Simulation summary

missing O atom with H added, near the boundary of amorphous La₂O₃ on amorphous HfO₂, 0.5 Å from interface 1 on the amorphous HfO₂ side by DFT-HSE06 (remark: one site in one model; a lower structure may be missing; the passivant doesn't stay bonded at the defect; binding against interstitial H probably comes from the glass's unlike sites, not an attraction; includes a wider rearrangement of the stack; not checked against measurements) => binding energy (positive if bound) relative to interstitial H 3.5 Å into the amorphous HfO₂, Fermi level at mid-gap of amorphous La₂O₃ 0.81 eV